AgPd2 (I4/mmm, No. 139) / r2SCAN meta-GGA / reflectance (450 nm) 55 % / reflectance (550 nm) 62 % / reflectance (633 nm) 65 % / reflectance (650 nm) 66 %
Ga2IrZr2 (P4/mnc, No. 128) / r2SCAN meta-GGA / sunlight absorbed by an opaque piece 47 % / daylight through a 10 nm film 21 % / width of hyperbolic range 0.00 eV / mean interband ε2 from 800 to 2500 nm 27
InTe (P63/mmc, No. 194) / r2SCAN+rVV10 / band centre from the Fermi level (filled shells, Te 5p) -3.22 eV
ZnNi4La (F-43m, No. 216) / r2SCAN meta-GGA / formation energy -0.23 eV/atom
Ca4SbBr5 (C2/m, No. 12) / r2SCAN+rVV10 / hole mass (along b) 0.24 m_e / hole mass (at 9° from c) 4.7 m_e / hole mass (at 9° from the normal to the bc plane) 12 m_e
C9H19NO7 (P1) / r2SCAN+rVV10 / nearest neighbours (H–O) 0.97 Å / nearest neighbours (C–H) 1.09 Å / nearest neighbours (C–O) 1.22 Å / nearest neighbours (C–N) 1.49 Å
Cr3V5 (P4/mmm, No. 123) / r2SCAN meta-GGA / interband ε2 (0.5 eV) 33 / interband ε2 (0.75 eV) 15 / interband ε2 (1 eV) 17 / interband ε2 (1.25 eV) 23 / interband ε2 (1.5 eV) 28 / interband ε2 (2 eV) 28
C20H14O10Zn (P-1) / r2SCAN+rVV10 shifted to the HSE06 gap / onset of direct absorption at 1 per μm 3.52 eV / theoretical onset above band gap 0.02 eV / onset of direct absorption at 10 per μm 3.54 eV / direct absorption at 589 nm 0.00 per μm / efficiency of an ideal solar cell 0.5 μm thick by direct absorption 1.2 %
La2Mg3Ge6 (Cmcm) / r2SCAN meta-GGA / nearest neighbours (Ge–Ge) 2.49 Å / nearest neighbours (Mg–Ge) 2.73 Å / nearest neighbours (La–Ge) 3.22 Å
MnBi2GeS6 (R3, No. 146) / r2SCAN+SOC / magnetic anisotropy constant 0.073 MJ/m³ / magnetic anisotropy energy 0.10 meV per magnetic atom
L21 SnCuNi2 / r2SCAN meta-GGA / mean Bader charge (Ni) -0.23 e / mean Bader charge (Cu) 0.03 e / mean Bader charge (Sn) 0.43 e
ZrAgZn (P-6m2) / r2SCAN meta-GGA / interband ε2 (3 eV) 8.5 / interband ε2 (5 eV) 7.5